Computed values

When Hg2Cd5S7 (No. 119) is calculated with SevenNet-0 (machine-learned potential) (remark: without LO-TO splitting), the highest optical phonon frequency at Γ is 266 cm^-1.
We ran LDA on InGe2Te3 (No. 71) (+3% biaxial strain in the (001) plane, other dimensions held) and found that its N(E) within ~0.2 eV of EF is 0.384 states/eV per atom.
When Y7Ni2TeSe (No. 44) is calculated with SOGGA, the N(E) within ~0.4 eV of EF is 0.934 states/eV per atom.
When Gd2Ni8SnGe (Immm) is calculated with r2SCAN, the N(E) within ~0.4 eV of EF is 0.694 states/eV per atom, the spin polarization P close to the Fermi level is 5.56 % and the maximum site-projected spin moment is 7.082 Bohr magnetons.
We ran r2SCAN on Na2ScCrO4 (No. 10) and found that its lattice parameter a is 5.289 Å, its b is 3.081 Å, its unit cell dimension c is 5.640 Å, its volumetric mass density is 3.942 g/cm^3, its mean distance to the closest neighbouring atom is 2.135 Å and its cell angle beta (conventional cell) is 108.5 deg.
When Cd5Hg2Te7 (R3m) (+1.5% biaxial strain in the (0001) plane) is calculated with Stillinger-Weber (force field), the volume is 35 Å3/atom.
We ran HSE06+D3(BJ) on C8H12O4 (No. 2) (at 2 GPa) and found that its calculated minimum direct band gap is 5.030 eV and its mh* (harmonic average over directions) is 2.080 m_0.
We ran r2SCAN on HfTiAg (I4mm) (remark: without LO-TO splitting) and found that its highest optical phonon frequency at Γ is 248 cm^-1.
We ran PBEsol on CoPtPd2Si5 (P3m1) (+1.5% uniaxial strain along [0001]) and found that its N(E) within ~0.2 eV of EF is 0.372 states/eV per atom, its energy difference ΔE with respect to the unstrained lattice is 1.138 meV per atom and its uniaxial stress (tension positive) is 1.728 GPa.
We ran r²SCAN+D3(BJ) on HfH2Se2 (No. 12) and found that its formation energy from the elements is -0.9 eV/atom.
We ran HSE06+D3 on C7H6N4Se (No. 2) and found that its calculated minimum direct band gap is 2.798 eV.
We ran r2SCAN on Ga3B2P2Sb3 (No. 119) and found that its formation energy from the elements is 0.1 eV/atom.